Simulation summary

With DFT-r2SCAN, we obtain for orthorhombic BaMoO4 (Cmcm) (remark: doubtful) a hole eff. mass (directional harmonic avg.) of 5.845 m_e.
Calculations on monoclinic RbScGeBr2Cl4 (C2) with DFT-r2SCAN (remark: doubtful) yield a hole eff. mass (directional harmonic avg.) of 4.578 m_e.